Rb2CdNiF6 (space group Fm-3m), Fe substituting for Ni, 1 in 4 by TM (remark: not the ground state; doubtful: the run may have ended in a false, metastable or unconverged electronic or spin state) -> calculated widest gap near the Fermi level 1.941 eV, calculated gap between filled and empty levels 0.000 eV
LiFeSn2O6 (space group C2/c) by DSH (remark: not the ground state) -> calculated widest gap near the Fermi level 4.604 eV, calculated gap between filled and empty levels 4.604 eV, largest spin moment on one atom 4.380 μB
Ca2SnGeSe4 (space group P2/m), neutral Li interstitial, 32-atom cell by DFT (LDA) -> calculated widest gap near the Fermi level 1.023 eV, calculated gap between filled and empty levels 0.000 eV
TiZr₃O₈ (space group P4̄3m, cubic), Ti-site Hf (Hf_Ti), 1 out of 4 by HSE12 -> calculated widest gap near the Fermi level 5.835 eV, calculated gap between filled and empty levels 5.835 eV
Al₄InSc₃N₈ (space group Pm, monoclinic) by DFT-r2SCAN -> calculated widest gap near the Fermi level 3.201 eV, calculated gap between filled and empty levels 3.201 eV
Ga₄PAs₂Sb (space group P4̄m2, tetragonal) by DFT-r2SCAN -> calculated widest gap near the Fermi level 0.742 eV, calculated gap between filled and empty levels 0.742 eV
In₅Cu₁₀B₅Se₁₈Br₂ (space group P1, triclinic), long dopant–dopant distance by CAM-B3LYP -> calculated widest gap near the Fermi level 3.721 eV, calculated gap between filled and empty levels 3.721 eV
ReCs₃O₄ (space group I4̄2m, tetragonal), Cs-site Ba (Ba_Cs) (site 1 of 2), 1 out of 12 by rSCAN -> calculated widest gap near the Fermi level 1.468 eV, calculated gap between filled and empty levels 0.000 eV
NaCs₂AsBr₆ (space group Fm3̄m, cubic) by BEEF-vdW -> calculated widest gap near the Fermi level 2.567 eV, calculated gap between filled and empty levels 2.567 eV
AlGa₂P₂As (space group Pmm2, orthorhombic), neutral O interstitial (Oᵢ), supercell of 24 atoms by revPBE0 -> calculated widest gap near the Fermi level 2.510 eV, calculated gap between filled and empty levels 2.510 eV
beta-yttrium disilicate (space group C2/m, monoclinic), Si-site W (W_Si), 1 out of 6 by HISS -> calculated widest gap near the Fermi level 3.872 eV, calculated gap between filled and empty levels 3.256 eV, net spin moment of the cell 2 μB, largest spin moment on one atom 0.956 μB
In₃SeF₇, F-site O (O_F) (site 1 of 3) in a sheet, 1 out of 21 by DFT-PBEsol -> calculated widest gap near the Fermi level 2.928 eV, calculated gap between filled and empty levels 0.000 eV